Simulation summary

With RPBE on r2SCAN geometries, we obtain for V impurity in MoC (molybdenum carbide) (P-6m2, No. 187) (Δμ_i ≤ 0 and vacancy E_f ≥ 0 as the only bounds on the rich limits, no limits from other compounds) (remark: not checked against measurements) an activation energy for interstitial diffusion at equilibrium under Mo-rich conditions, referenced to the most stable site of 7.88 eV and an activation energy for interstitial diffusion at equilibrium under C-rich conditions, referenced to the most stable site of 8.25 eV.
Calculations on the first transition state in the aqueous cleavage of the Ti-N bond of Ti(OOH)(OH)2-NHTi(OH)3 (a cluster model of titanium nitride in peroxide) by HF2⁻ (3 further explicit waters, etchant at 1 mol/L, a path on which the metal first binds the new group; at this point: Ti-F forms) with B3LYP-D4/C-PCM yield a Ti-N bond distance (bond to the leaving group) of 2.110 Å, an unsigned wavenumber of the imaginary mode of 109 cm^-1, a Ti-F distance (forming bond) of 2.798 Å and an entering group–reaction centre–leaving group angle of 86 deg.
With DFT-HSE06, we obtain for an adatom of Ni on free-standing monolayer GeS (puckered) (remark: the same atoms are lower as another defect; such sites, shapes and spins missed their lab check) a Ni height above the top atomic layer in charge state 0 of 0.23 Å, a net atomic charge of Ni from Bader analysis, charge state 0 of 0.12 e, a total magnetic moment (spin only) in charge state -1 of 1 μ_B, a Ni–S bond length to the nearest neighbor (q = -1) of 2.21 Å, a net atomic charge of Ni from Bader analysis, charge state -1 of 0.11 e and a total magnetic moment (spin only) in charge state -2 of 0.0 μ_B.
With rev-vdW-DF2, we obtain for atomic O adsorbed on Ru(10-15) precovered with 1.2 dmbd per nm² (1.69 nm² cell, dmbd: 2,3-dimethylbutadiene) a d_min(O–Ru), adsorbate O to surface Ru of 1.89 Å.
Calculations on an F atom (in F5Mo; bonded to Mo; one of 5 alike) of the adsorbed product of the step MoF6 → MoF5* + F* on adsorbate-free Pt (111) facet (adsorbate coverage of 0.94 per nm²) with PBEsol ΔSCF on r2SCAN+rVV10 geometries (remark: its lab check passed, but had no case like this; the program warned about the relaxation's electronic state; the product may have lower forms; a charge-transfer final state, so the main line may lie higher) yield an E_B(F 1s) (E_F = 0, calibrated to one experimental line) of 683.32 eV.
With DFT (LDA), we obtain for a bilayer of BiTeCl (Te-Bi-Cl from the bottom) in AbC BaC stacking (site order: bottom to top, uppercase = anion) (remark: not checked against measurements) a total energy relative to the AbC AcB stacking of -13.59 meV per unit cell, an interlayer spacing d (between the facing atomic planes) of 2.778 Å, an electrostatic potential difference (vacuum above minus vacuum below) of -1641.5 mV, a wavenumber of the rigid-layer shear mode of 16.2 cm^-1 and an interlayer breathing frequency ω_LB in the rigid-layer model of 25.0 cm^-1.
Calculations on gaseous TeH(hmds) (name: (bis(trimethylsilyl)amido)hydridotellurium) with G0W0@ωB97X-D3(BJ)//ωB97X-D3(BJ) (remark: not checked against measurements) yield an ionization energy of occupied level 8, counted from the highest, degenerate levels grouped of 12.9 eV, an ionization energy of occupied level 9, counted from the highest, degenerate levels grouped of 13.4 eV, an ionization energy of occupied level 10, counted from the highest, degenerate levels grouped of 13.7 eV, an ionization energy of occupied level 11, counted from the highest, degenerate levels grouped of 14.2 eV, an ionization energy of occupied level 12, counted from the highest, degenerate levels grouped of 14.5 eV and an ionization energy of occupied level 13, counted from the highest, degenerate levels grouped of 14.9 eV.
Calculations on the reaction SiH3OCH(CH3)2* → CH3CH(CH3)O* + SiH3* on Si/Ti-terminated C54-TiSi2(131) (axes a < b < c) with harmonic transition-state theory on rev-vdW-DF2 (remark: this method missed its lab check on barriers; no saddle, as the path falls straight to the products) yield a log10 of the forward rate constant in s⁻¹ at 200 °C of 12.9, a log10 of the forward rate constant in s⁻¹ at 300 °C of 12.9, a log10 of the forward rate constant in s⁻¹ at 400 °C of 12.9, a log10 of the reverse rate coefficient in s⁻¹ per surface site at 300 °C, for unit coverages of the reacting species of 5.4 and a log10 of the reactive uptake coefficient per gas-surface collision at T = 300 °C of 0.0.